Calculated properties

crystal; case; method; remark; result
isolated slab with 2 metal-atom layers built from bulk non-polar Pbcn ZrO2 in the (111) orientation; Miller indices referred to a 5.0 × 5.6 × 5.2 Å cell, clean surface; HSE06 on r2SCAN+rVV10 geometries; "this method missed its lab check; the Pbcn crystal isn't quite a minimum; it may have no barrier to the lower form; only metastable; the k-mesh can miss a band edge"; ionisation energy I from bulk Ev (mean of top and bottom faces) 7.98 eV
freestanding (010)-oriented Hf0.5Zr0.5O2 thin film 2 cation layers thick, cut from the ferroelectric orthorhombic Pca2_1 phase; polar c axis, layer-by-layer Hf/Zr ordering, 2 adsorbed H2O per face per 27 Å² surface unit cell; r2SCAN+rVV10; "not checked against measurements; sensitive to the arrangement of H; the k-mesh can miss a band edge"; "mean ionization potential (IP) of the top and bottom surfaces 7.15 eV; χ (mean of both faces) 2.06 eV; calculated band gap (counting any surface states) 5.1 eV"
T-phase (P42/nmc) HfO2 (001) film with 6 layers of metal ions and vacuum on both sides; Miller indices referred to a 3.6 × 3.6 × 5.2 Å cell, 2 NH3 adsorbed per 25 Å² surface cell on each side; one-shot HSE06 on r2SCAN+rVV10 orbitals and geometries; "not checked against measurements; it may have no barrier to the lower form; sensitive to the arrangement of H; only metastable; the k-mesh can miss a band edge"; mean ionization potential (IP) of the top and bottom surfaces 5.08 eV